Q: What does DFT (r2SCAN) give for an O atom (bonded to 2 In and 1 Ga; 3.18 Å from the defect) at an O vacancy (charge +2; the missing O was bonded to 3 In and 1 Ga; nearest metals Ga at 2.0 Å, In at 2.3 Å, In at 2.5 Å, In at 2.7 Å and In at 3.3 Å) in amorphous In-Ga oxide (In:Ga = 1:1) (remark: such values missed their lab check; a learned potential made the glass)?
A: The ¹⁷O quadrupolar coupling constant C_Q is 5.82 MHz and the quadrupolar asymmetry is 0.46.